Computed values

compound  symmetry  system  method  remark  result
BaY3Pd  No. 221  -  WC  -  density of states within about 0.2 eV of the Fermi level 1.472 states/eV per atom
MoNi2Al  No. 123  [110]–[001] shear strain: +4.5%  r²SCAN  -  density of states within about 0.2 eV of the Fermi level 0.757 states/eV per atom; mean Fermi velocity 3.830 10⁵ m/s; energy relative to the unstrained cell 12.18 meV/atom; shear stress 7.065 GPa
HfPdZnSi2  No. 119  -  HSE06  -  density of states within about 0.2 eV of the Fermi level 0.163 states/eV per atom
CaRh2GaSi  No. 107  -  r²SCAN  -  density of states within about 0.2 eV of the Fermi level 0.387 states/eV per atom; Drude plasma energy (mean over directions) 4.580 eV; Drude plasma energy (in the basal plane) 4.083 eV; Drude plasma energy (along c) 5.440 eV; resistivity times mean free path, ρλ (mean over directions) 14.57 10⁻¹⁶ Ω m²; resistivity times mean free path, ρλ (in the basal plane) 17.12 10⁻¹⁶ Ω m²
TaW3Nb2  No. 35  in the unit cell of TaW3Mo2  r²SCAN  -  density of states within about 0.2 eV of the Fermi level 0.635 states/eV per atom; Drude plasma energy (mean over directions) 6.966 eV; resistivity times mean free path, ρλ (mean over directions) 7.497 10⁻¹⁶ Ω m²
TaPd2Al  P4/mmm  +2% biaxial strain in the (001) plane, other dimensions held  HSE06  -  density of states within about 0.2 eV of the Fermi level 0.511 states/eV per atom; mean Fermi velocity 6.243 10⁵ m/s; energy relative to the unstrained cell 15.10 meV/atom; mean in-plane stress, positive in tension 7.645 GPa
Ti4NiAg  No. 65  -  HISS+SOC  -  density of states within about 0.2 eV of the Fermi level 0.391 states/eV per atom
YNiIn  P-62m  -  WC  -  density of states within about 0.2 eV of the Fermi level 0.792 states/eV per atom
ZnZr  No. 164  in the unit cell of MgZr  r²SCAN  -  density of states within about 0.2 eV of the Fermi level 0.840 states/eV per atom; mean Fermi velocity 3.044 10⁵ m/s; Drude plasma energy (mean over directions) 3.392 eV; Drude plasma energy (in the basal plane) 3.708 eV; Drude plasma energy (along c) 2.649 eV; resistivity times mean free path, ρλ (mean over directions) 17.72 10⁻¹⁶ Ω m²
Ti2Mo2N3  I4/mmm  -  OFR2  -  density of states within about 0.2 eV of the Fermi level 0.387 states/eV per atom
platinum digermanide  No. 225  -  SCAN  -  density of states within about 0.2 eV of the Fermi level 0.365 states/eV per atom; mean Fermi velocity 7.910 10⁵ m/s
Ti3Pt2Au  No. 123  -  WC  -  density of states within about 0.2 eV of the Fermi level 1.226 states/eV per atom
Cu2PbS2Se  No. 44  -  rev-vdW-DF2  -  density of states within about 0.2 eV of the Fermi level 0.654 states/eV per atom
Sr2PdCuAs2  No. 187  -  r²SCAN  -  density of states within about 0.2 eV of the Fermi level 0.236 states/eV per atom; Drude plasma energy (mean over directions) 3.569 eV; Drude plasma energy (in the basal plane) 4.370 eV; resistivity times mean free path, ρλ (mean over directions) 29.80 10⁻¹⁶ Ω m²; resistivity times mean free path, ρλ (in the basal plane) 19.88 10⁻¹⁶ Ω m²
diiron silicide  No. 164  biaxially strained by +1% in the (0001) plane  PBEsol+SOC  -  density of states within about 0.2 eV of the Fermi level 0.594 states/eV per atom; largest spin moment on one atom 2.530 μB; largest orbital moment on one atom, in size 0.044 μB
Pt2AgAu5  I4/mmm  -  PBEsol  -  density of states within about 0.2 eV of the Fermi level 0.439 states/eV per atom
AuZn  No. 221  in the unit cell of AuCu  r2SCAN+rVV10  -  density of states within about 0.2 eV of the Fermi level 0.212 states/eV per atom; mean Fermi velocity 16.07 10⁵ m/s
Sc2N  No. 164  -  LDA  -  density of states within about 0.2 eV of the Fermi level 0.997 states/eV per atom; mean Fermi velocity 2.363 10⁵ m/s
Ti2AlC  No. 166  -1.5% (11-20) biaxial strain, out-of-plane dimension fixed  r²SCAN  -  density of states within about 0.2 eV of the Fermi level 0.322 states/eV per atom; mean Fermi velocity 4.345 10⁵ m/s; energy relative to the unstrained cell 7.306 meV/atom; mean in-plane stress, positive in tension -5.774 GPa
Ta2W3Ti4  No. 164  -  PBEsol  doubtful  density of states within about 0.2 eV of the Fermi level 1.646 states/eV per atom
HfCoNiSi3  No. 160  pressurized to 8 GPa  WC  -  density of states within about 0.2 eV of the Fermi level 0.345 states/eV per atom
YScTe  No. 129  -  r²SCAN  doubtful: the average over energy may be far from the value at the Fermi level itself, and can even change the other way  density of states within about 0.2 eV of the Fermi level 0.875 states/eV per atom
KTlGe  No. 187  -  r2SCAN+rVV10  -  density of states within about 0.2 eV of the Fermi level 0.101 states/eV per atom
HfRuCu4  No. 216  -  SOGGA11  -  density of states within about 0.2 eV of the Fermi level 1.019 states/eV per atom